{"formula": "As1 In5 N4", "sg": "Imm2, #44", "xc": "r2SCAN+rVV10", "energy of formation [eV/atom]": -0.08}
{"formula": "Br1 H1 N2 Sr4", "sg": "R-3m, #166", "xc": "MS1", "energy of formation [eV/atom]": -1.02}
{"formula": "Al1 B2 Fe1 O6", "sg": "R-3, #148", "xc": "LDA", "remark": "not the ground state; doubtful: it includes the strain energy of another functional's geometry", "energy of formation [eV/atom]": -2.53}
{"formula": "Al1 Rh2 W1", "sg": "P4/mmm, #123", "xc": "OFR2", "energy of formation [eV/atom]": -0.60}
{"formula": "Br2 Cs2 F4 Ge1", "sg": "I4/mmm, #139", "xc": "LDA", "energy of formation [eV/atom]": -2.52}
{"formula": "C1 Nb1 Ru1", "sg": "P3m1, #156", "xc": "LDA", "energy of formation [eV/atom]": -0.10}
{"formula": "Cr2 S6 Ta1", "sg": "C2/m, #12", "xc": "PBEsol", "remark": "doubtful: it includes the strain energy of another functional's geometry", "energy of formation [eV/atom]": -0.88}
{"formula": "Cu3 Se2 Tl1", "sg": "C2/m, #12", "xc": "WC", "remark": "doubtful: it includes the strain energy of another functional's geometry", "energy of formation [eV/atom]": -0.17}
{"formula": "Hf1 Pt2 S5 Se1", "sg": "P3m1, #156", "xc": "mBEEF", "remark": "doubtful: it includes the strain energy of another functional's geometry", "energy of formation [eV/atom]": -0.81}
{"formula": "Hf2 N4 V1 Zr1", "sg": "P3m1, #156", "xc": "HSE06", "remark": "doubtful: it includes the strain energy of another functional's geometry", "energy of formation [eV/atom]": -1.47}
{"formula": "Br3 Cl1 Ge2 Sc4", "sg": "Cm, #8", "xc": "rev-vdW-DF2", "energy of formation [eV/atom]": -1.58}
{"formula": "CrB-type niobium monoboride", "xc": "vdW-DF3-opt2", "energy of formation [eV/atom]": -0.81}
{"formula": "Ir2 Sc3 Sn3", "sg": "P-62m, #189", "xc": "AM05", "energy of formation [eV/atom]": -0.77}
{"formula": "SrCaCdTeO6", "sg": "Cm", "xc": "r2SCAN+D3(BJ)-ATM", "remark": "doubtful: it includes the strain energy of another functional's geometry", "energy of formation [eV/atom]": -2.20}
{"formula": "Hf1 O6 Sc2 Zn1", "sg": "R-3, #148", "xc": "r²SCAN", "energy of formation [eV/atom]": -3.25}
{"formula": "Cl6 Cs2 Cu1 Pd1", "sg": "I4/mmm, #139", "xc": "r²SCAN", "energy of formation [eV/atom]": -1.38}
{"formula": "Li2 Mg1 Rb2 Se4 Zn1", "sg": "C222, #21", "xc": "r2SCAN+D3(BJ)-ATM", "energy of formation [eV/atom]": -1.39}
{"formula": "Cu2 Ga3 Ni1 Zr3", "sg": "P-62m, #189", "xc": "HSE06", "energy of formation [eV/atom]": -0.57}
{"formula": "Hg4ZnS5", "sg": "R3m", "xc": "PET-MAD-S 1.6 (machine-learned potential)", "energy of formation [eV/atom]": -0.36}
{"formula": "Al4 Cu1 Pt1 Rh2", "sg": "R-3m, #166", "xc": "PET-OMat-S (machine-learned potential)", "energy of formation [eV/atom]": -0.82}
{"formula": "Cu2 Ge1 Se2 Te1", "sg": "Imm2, #44", "xc": "PET-OMAD-S (machine-learned potential)", "energy of formation [eV/atom]": -0.17}
{"formula": "Bi1 Cs2 Sc1 Te4", "sg": "P2/m, #10", "xc": "SCAN", "energy of formation [eV/atom]": -1.03}
{"formula": "S1 Se3 Sn2 Zn2", "sg": "R3m, #160", "xc": "r²SCAN", "energy of formation [eV/atom]": -0.53}
{"formula": "La1 Pt1 Si3", "sg": "I4mm, #107", "xc": "r²SCAN", "energy of formation [eV/atom]": -0.88}
{"formula": "Zr6RhSn", "sg": "Pm-3", "xc": "r²SCAN", "energy of formation [eV/atom]": -0.37}
{"formula": "Hg5 S2 Te4 Zn1", "sg": "P3m1, #156", "xc": "LDA", "remark": "doubtful: it includes the strain energy of another functional's geometry", "energy of formation [eV/atom]": -0.21}
{"formula": "Ni1 Sc2 Zn1", "sg": "Amm2, #38", "xc": "r2SCAN+rVV10", "energy of formation [eV/atom]": -0.38}
{"formula": "Hf2ZnGa3", "sg": "R-3m", "xc": "HSE06", "remark": "doubtful: it includes the strain energy of another functional's geometry", "energy of formation [eV/atom]": -0.43}
{"formula": "As3 Ga6 P1 Sb2", "sg": "P-4m2, #115", "xc": "PET-OMat-S (machine-learned potential)", "energy of formation [eV/atom]": -0.25}
{"formula": "I2 O1 S1", "sg": "P2_1/m, #11", "xc": "rVV10", "energy of formation [eV/atom]": -0.58}
{"formula": "Au1 Pd1 Y2", "sg": "Fm-3m, #225", "xc": "vdW-DF3-opt2", "energy of formation [eV/atom]": -0.90}
{"formula": "Sc3Zn2Ge", "sg": "P-3m1", "xc": "AM05", "energy of formation [eV/atom]": -0.54}